Compound, System, Method, Remark, Stable charge state at the VBM of amorphous InGa3Zn2O8 [e], Charge state of lowest formation energy at the conduction band minimum of amorphous InGa3Zn2O8 [e]
interstitial O near the interface of amorphous HfO2 on amorphous InGa3Zn2O8, "6.3 Å into the amorphous InGa3Zn2O8 from interface 1, bonded to 1 Ga + 1 O at charge +1, bonded to 1 Ga + 1 In + 2 Zn at charge -2", TASK, one site in one model; shallow levels aren't counted, 1, -2